First-principles data

## inverse perovskite Ba3PbO in Pm-3m, As substituting for Pb, 1 in 7
HSE06 results
remark: doubtful: it includes the strain energy of another functional's geometry
substitution energy: -0.35 eV

## ordered GaSe0.5S0.5 in #160
r²SCAN+D3(BJ) results
formation energy: -0.74 eV per atom

## Fe5O8, slab model of the (110) surface, slab thickness of about 10 Å
PBEsol results
net magnetic moment: 1.23 μB per atom

## Hf2MnRh in P4/mmm, Fe substituting for Mn, 1 in 8
MACE-MPA-0 (machine-learned potential) results
substitution energy: 0.03 eV

## CaCu2Zn2 in #139, neutral Zn-site vacancy, 25-atom supercell
r²SCAN results
density of states within about 0.4 eV of the Fermi level: 0.428 states/eV per atom

## tetragonal YNbO4, substitutional Re on the Nb site, 1 out of 8
PBEsol results
net spin moment of the cell: 2 μB
largest spin moment on one atom: 0.909 μB

## Zr4NiGe in I422, (100) surface, 13.0 Å film
LDA results
remark: doubtful: it includes the strain energy of another functional's geometry
surface energy: 2.27 J/m²

## TaW7 in #115
vdW-DF-cx results
density of states within about 0.4 eV of the Fermi level: 0.509 states/eV per atom

## CuAgAl2S2Te2 in P1
r²SCAN results
volume: 23.9 Å³ per atom

## Sn3Ge7Si2 in #8, neutral Sn-site vacancy (site 2 of 3), 36-atom supercell
r²SCAN results
mean outward shift of the defect site's first shell of neighbours: -0.350 Å
largest shift of a host atom: 0.514 Å

## TiCrCo2 in #123, neutral Ti-site vacancy, 32-atom supercell
r²SCAN results
remark: doubtful
density of states within about 0.4 eV of the Fermi level: 0.643 states/eV per atom
spin polarisation near the Fermi level: 36.70 %
net spin moment of the cell: 30.61 μB
largest spin moment on one atom: 2.315 μB

## Y2CuAl3 (10-10) surface in #194, t_film = 9.5 Å
PBEsol results
surface energy: 1.39 J/m²